Simulation summary

We ran r²SCAN+rVV10 on GeSb2Se6 in C2/c and found that its net magnetic moment is 0.00 μB per atom.
We ran r²SCAN on Cu2Be2O5 in P1 and found that its net magnetic moment is 0.00 μB per atom.
We ran r²SCAN+rVV10 on monoclinic AgSn2Bi3 in P21/m and found that its net magnetic moment is 0.00 μB per atom.
We ran r²SCAN+rVV10 on trigonal BTe in P-3m1 and found that its net magnetic moment is 0.00 μB per atom.